First-principles data

Formula, Symmetry, Case, Theory, Result
NiIr2Se4, C2/m, "-2.4% uniaxial strain along [001], other dimensions held", r2SCAN, density of states within about 0.2 eV of the Fermi level 0.635 states/eV per atom
CaPd2Sn2, "I4/mmm, tetragonal", -, PBEsol, volume 22.4 Å³/atom